wurtzite AlN in P6₃mc, No. 186, pair made of Al-site Si and N-site C, most favourable atomic arrangement for each defect charge | HSE06 (remark: the pair may not be bound; a charge isn't stable at this strain; not checked against measurements) | Fermi level above EV at which the stable charge state changes between +2 and +1, with +2% biaxial strain in the (001) plane -0.080 eV
4H-SiC in P6₃mc, No. 186, Si-on-C antisite, most favourable atomic arrangement for each defect charge | HSE06 (remark: it may have changed its form; not checked against measurements) | Fermi level above EV at which the stable charge state changes between +1 and 0, with +2% biaxial strain in the (001) plane 0.267 eV